First-principles data

Task: estimate the hybrid DFT (HSE06) result for MgAl2P2 [P63/mmc].
Answer: formation energy per atom -0.6 eV/atom

Task: estimate the DFT (PBEsol) result for SiSn [I-4].
Answer: aggregate shear-wave velocity V$_S$ 2.885 km s⁻¹ and elastic-constant Debye temperature T$_D$ 319.6 K

Task: estimate the DFT (PBEsol) result for PbTe [P63/mmc].
Answer: CBM effective mass 0.15 m₀
In experiments on PbTe (halite, Fm-3m), the electron mass is 0.21 m_e (density-of-states).

Task: estimate the rev-vdW-DF2 result for ReTe2 [P63/mmc].
Answer: atomic volume 26 Å³ per atom